First-principles data

formula, space group, theory, total magnetic moment per atom [μB/atom]
rhombohedral Ba7PoS6, #148, r²SCAN+rVV10, 0.00